Calculated properties

[optB86b-vdW] SnGeSi₄(100) (I4̄m2, no. 119), 8.0 Å layer with hydrogen surface passivation: E_vac − E_CBM = 3.7 eV
[r²SCAN] Zn₃MgO₄ (Pmc2₁, no. 26), nitrogen-on-oxygen substitution (N_O) (site 3 of 4), 1 out of 16: lattice parameter a = 3.266 angstrom, unit-cell edge length b = 11.20 angstrom, unit cell dimension c = 5.182 angstrom, ⟨dNN⟩ (dopant site, 4-fold coordination) = 1.980 angstrom, relative change in volume per atom = 0.319 %
[r²SCAN] Cs2BeO2 (C2/m), neutral H interstitial, 30-atom cell: largest displacement magnitude among host-lattice atoms = 0.556 angstrom
[r²SCAN] Al₅In₂P₂As₅ (Cm, no. 8), neutral arsenic-site vacancy (V_As) (site 4 of 5), 42 atoms per supercell (remark: doubtful: the moment doesn't fit the electron count, so bands are partly filled on this k-mesh): calculated largest spacing between adjacent energy levels near the Fermi level = 0.607 eV, calculated E_LUMO − E_HOMO = 0.000 eV
[LDA] NiRh₃ (Pmmm, no. 47): DOS within ~0.2 eV of EF = 1.545 states/eV per atom, average Fermi velocity = 2.833 10⁵ m/s
[SOGGA] Pd3Ag (P63/mmc), (0001) surface, 6.9 Å film: DOS within ~0.2 eV of EF = 1.418 states/eV per atom
[SevenNet-0+D3(BJ) (machine-learned potential)] LaSrAsS (R3m, no. 160), neutral lanthanum on the strontium site (La_Sr), vs. pure elements, 28 atoms/cell: E_form = -0.6 eV
[r²SCAN] Cr₃Mo₅N₈ (Pmm2, no. 25), neutral carbon interstitial defect (Cᵢ), 32 atoms per supercell: DOS within ~0.4 eV of EF = 0.485 states/eV per atom
[r²SCAN] PbInBa₂P(010) (P2₁/m, no. 11), t_film = 7.1 Å: vacuum work function = 3.5 eV
[HSE] RhPdAs (P-62m), (10-10) surface, 22.3 Å film: calculated electronic band gap = 0.0 eV
[GGA-PBEsol] TiAg₂MgSe₄ (I4̄, no. 82) (remark: doubtful): CBM effective mass = 0.97 mₑ
[LDA] NbSnS2Se2 (P-3m1), In substituting for Sn, 1 in 4 (remark: doubtful: it includes the strain energy of another functional's geometry): substitution energy E_sub = 0.1 eV
[r²SCAN] MgCd2HgSe4 (I-42m), Ag substituting for Mg, 1 in 4: calculated largest spacing between adjacent energy levels near the Fermi level = 0.804 eV, calculated E_LUMO − E_HOMO = 0.000 eV
[r²SCAN] YGeS(101) (P4/nmm, no. 129), t_film = 10.3 Å (remark: doubtful): DOS within ~0.2 eV of EF = 0.198 states/eV per atom
[HSEsol] TiCl₂ (titanium dichloride) (C2/m, no. 12), two-dimensional (2D) nanosheet, layer number N = 1: calculated electronic band gap = 1.0 eV
[SCAN+rVV10] AtCl₃ (Cmc2₁, no. 36): volume = 30 Å^3/atom
[HISS] Sr2Pt2Al3 (C2/m), (001) surface, 19.4 Å film (remark: doubtful: it includes the strain energy of another functional's geometry): E_surf = 1.1 J/m^2
[GGA-PBEsol] CuLa₃SiS₇ (P6₃, no. 173), arsenic-on-sulfur substitution (As_S) (site 3 of 3), 1 out of 28: total magnetization of the cell = 1 Bohr magnetons, maximum spin magnetic moment on a single atom = 0.264 Bohr magnetons
[GGA-PBEsol] NiIr₃ (P4/mmm, no. 123), palladium-on-nickel substitution (Pd_Ni), 1 out of 8: substitution energy E_sub = 0.5 eV
[PET-MAD-S 1.6 (machine-learned potential)] ZnMoO4 (C2/m), neutral Kr interstitial, 24-atom cell, from the pure elements: E_form = 2.6 eV
[r²SCAN] Mn2GeI6 (P-31m), sheet, 1 layer (remark: not the ground state): maximum spin magnetic moment on a single atom = 4.633 Bohr magnetons
[HSE12s] SnZnCa₂ (P4/mmm, no. 123), neutral calcium on the tin site (Ca_Sn), 32 atoms per supercell: DOS within ~0.4 eV of EF = 0.347 states/eV per atom
[GGA-PBEsol] Ru₂BaGe₂ (Fddd, no. 70), neutral germanium-site vacancy (V_Ge), 30 atoms per supercell: DOS within ~0.4 eV of EF = 0.490 states/eV per atom
[r²SCAN] MoCrC2 (P-3m1), Mn substituting for Cr (site 1 of 2), 1 in 8: substitution energy E_sub = 0.3 eV